Simulation summary

Crystal, Symmetry, Case, Method, Remark, Result
Ga2GeO5, #58, "Ga-site Cd (6-fold site), 1 in every 8 substituted", GAM, "doubtful: the moment doesn't fit the electron count, so bands are partly filled on this k-mesh", total magnetic moment per cell 0.547 μ_B; largest on-site spin moment 0.131 μ_B
AgCl6CoRb2, #225, "neutral Ag vacancy, 40-atom supercell", r²SCAN, "doubtful: the moment doesn't fit the electron count, so bands are partly filled on this k-mesh", total magnetic moment per cell 12.72 μ_B; largest on-site spin moment 2.815 μ_B
stannite-type CZGeS, -, "Ge-site Co, 1 in every 4 substituted", AM05, "doubtful: the moment doesn't fit the electron count, so bands are partly filled on this k-mesh", total magnetic moment per cell 2.194 μ_B; largest on-site spin moment 1.686 μ_B
epsilon-tantalum(III) nitride, #189, "Ta-site Cr (6-fold site), doped with 5.56% chromium", HISS, "doubtful: the cells may differ in a second way, such as a distortion that only some of them made, so their differences needn't come from the stated change", total magnetic moment per cell 2.357 μ_B; largest on-site spin moment 2.535 μ_B
Bi2FeAlO6, R-3, "neutral Bi vacancy, 40-atom cell", MVS, "not the ground state; doubtful: the moment doesn't fit the electron count, so bands are partly filled on this k-mesh", total magnetic moment per cell 17.14 μ_B; largest on-site spin moment 4.072 μ_B
chalcopyrite CGSe, -, "Ga-site vanadium, 1 in every 8 substituted", SOGGA, -, total magnetic moment per cell 2 μ_B; largest on-site spin moment 1.900 μ_B
CdCsCuSe2, #12, "neutral Cu vacancy, 30-atom supercell", GGA-PBEsol, doubtful, total magnetic moment per cell 0.496 μ_B; largest on-site spin moment 0.116 μ_B
NaSrAs, F-43m, "neutral Sr vacancy, 24-atom cell", r2SCAN+D4, -, total magnetic moment per cell 2 μ_B; largest on-site spin moment 0.201 μ_B
vanadium(IV) telluride, #164, "vanadium-site Ti, 1 in every 9 substituted", HSEsol, -, total magnetic moment per cell 11.19 μ_B; largest on-site spin moment 1.899 μ_B
AsCuSe2, #62, "Cu-site Mn, doped with 12.5% manganese", PBEsol+SOC, "doubtful: the moment doesn't fit the electron count, so bands are partly filled on this k-mesh", total magnetic moment per cell 4.901 μ_B; largest on-site spin moment 4.065 μ_B; maximum on-site orbital magnetic moment (absolute value) 0.018 μ_B
Br6CaGeNa2, #146, "Br-site Te (site 1 of 2), 1 in every 18 substituted", rev-vdW-DF2, -, total magnetic moment per cell 1 μ_B; largest on-site spin moment 0.422 μ_B
BiHO6Se2, -, "neutral Se vacancy (site 1 of 2) in a sheet, 30-atom supercell", r²SCAN, -, total magnetic moment per cell 2 μ_B; largest on-site spin moment 0.655 μ_B